DFT results

The point defect Va_H in C8H8O2 [P21/c] (Wyck. 4e, frac. coords [0.39, 0.67, 0.68]) was studied in r2SCAN+rVV10 with HSE06 band edges, where its unpaired-electron count n_unp at a net charge of +1 equals 0.00, its unpaired-electron count n_unp at a net charge of 0 equals 1 and its unpaired-electron count n_unp at a net charge of -1 equals 0.00.